{"formula": "amorphous Si28B24N54C8H10 cell representing SiBCN with 8 at.% H", "case": "reaction B-C + H2 → B-H + H-C of one molecule with one B-C bond, at one 1.42 Å bond picked for a low product, with the attacked B bonded to 1 N and 1 C, and the leaving C to 1 B and 2 Si at angles of 117° and 125° to the bond", "xc": "PBE0-D3(BJ) on r²SCAN+rVV10 geometries", "remark": "the glass is a bond-switching model; this glass's gap and easiest reactions may be those of defects", "calculated Γ-point band gap of the cell before the molecule is introduced [eV]": 4.09, "calculated reactant-state energy gap of the cell at the Gamma point (molecule alongside) [eV]": 4.09}
{"formula": "a-Si3N4", "case": "reaction Si-N + HF → Si-F + H-N of one molecule with one Si-N bond, single 1.66 Å bond picked for low TS energy, attacked Si 4-fold coordinated by N, leaving N 3-fold coordinated by Si with its other bonds at 113° and 121° to this one", "xc": "PBE0-D3(BJ) on r²SCAN+rVV10 geometries", "remark": "a learned potential made the glass", "calculated Γ-point band gap of the cell before the molecule is introduced [eV]": 5.17, "calculated reactant-state energy gap of the cell at the Gamma point (molecule alongside) [eV]": 5.26}
{"formula": "Si32P4O74 model of phosphosilicate glass with one phosphorus atom per eight silicon atoms", "case": "reaction Si-O + H2 → Si-H + H-O of one molecule with one Si-O bond, for one representative 1.62 Å Si–O bond, attacked Si coordinated by 4 O, leaving O by 2 Si, Si–O–Si angle 148°", "xc": "PBE0-D3(BJ) on r²SCAN+rVV10 geometries", "remark": "the glass is a bond-switching model", "calculated Γ-point band gap of the cell before the molecule is introduced [eV]": 7.79, "calculated reactant-state energy gap of the cell at the Gamma point (molecule alongside) [eV]": 7.84, "calculated gamma-point energy gap of the simulation cell at the TS geometry [eV]": 7.49, "calculated supercell band gap at Γ in the product state [eV]": 7.82}
{"formula": "organosilicate glass (SiCOH) with two methyl groups to three Si (modelled as Si27C18O45H54)", "case": "reaction Si-O + HBr → Si-Br + H-O of one molecule with one Si-O bond, at one 1.61 Å bond picked as typical, with the attacked Si bonded to 4 O, and the leaving O to 2 Si at an angle of 145° to the bond", "xc": "PBE0-D3(BJ) on r²SCAN+rVV10 geometries", "remark": "the glass is a bond-switching model", "calculated Γ-point band gap of the cell before the molecule is introduced [eV]": 7.88, "calculated reactant-state energy gap of the cell at the Gamma point (molecule alongside) [eV]": 7.69, "calculated gamma-point energy gap of the simulation cell at the TS geometry [eV]": 7.26, "calculated supercell band gap at Γ in the product state [eV]": 7.79}
{"formula": "borophosphosilicate glass with three B and two P to 14 Si (modelled as Si28B6P4O75)", "case": "reaction P-O + H2 → P-H + H-O of one molecule with one P-O bond, at one 1.57 Å bond picked as typical, with the attacked P bonded to 4 O, and the leaving O to 1 P and 1 Si at an angle of 128° to the bond", "xc": "PBE0-D3(BJ) on r²SCAN+rVV10 geometries", "remark": "the glass is a bond-switching model; the highest of 2 saddles; the H passes by way of another atom; a higher saddle may lie on the way", "calculated gamma-point energy gap of the simulation cell at the TS geometry [eV]": 6.34}
{"formula": "amorphous Zn2SiO4", "case": "reaction Si-O + HF → Si-F + H-O of one molecule with one Si-O bond, at one 1.65 Å bond picked for a low product, with the attacked Si bonded to 4 O, and the leaving O to 1 Si and 2 Zn at angles of 119° and 123° to the bond", "xc": "PBE0-D3(BJ) on r²SCAN+rVV10 geometries", "remark": "a learned potential made the glass", "calculated Γ-point band gap of the cell before the molecule is introduced [eV]": 4.85}
{"formula": "a-SiOₓ (x = 1.75, Si40O70 model)", "case": "reaction Si-O + NH3 → Si-NH2 + H-O of one molecule with one Si-O bond, for cleavage of one 1.63 Å bond selected for a low transition-state energy, where the attacked Si has 4 O neighbors and the departing O has 2 Si neighbors, with an Si–O–Si angle of 140°", "xc": "PBE0-D3(BJ) on r²SCAN+rVV10 geometries", "remark": "the glass is a bond-switching model", "calculated Γ-point band gap of the cell before the molecule is introduced [eV]": 6.54, "calculated reactant-state energy gap of the cell at the Gamma point (molecule alongside) [eV]": 6.58, "calculated gamma-point energy gap of the simulation cell at the TS geometry [eV]": 6.63, "calculated supercell band gap at Γ in the product state [eV]": 6.58}
{"formula": "hydrogenated amorphous silicon carbonitride (SiCN:H) with 39% H (modelled as Si36N22C28H54)", "case": "reaction Si-N + HBr → Si-Br + H-N of one molecule with one Si-N bond, at one 1.77 Å bond picked as typical, with the attacked Si bonded to 3 N and 1 C, and the leaving N to 3 Si at angles of 118° and 122° to the bond", "xc": "PBE0-D3(BJ) on r²SCAN+rVV10 geometries", "remark": "the glass is a bond-switching model; the molecule is no longer intact at the start", "calculated reactant-state energy gap of the cell at the Gamma point (molecule alongside) [eV]": 5.42}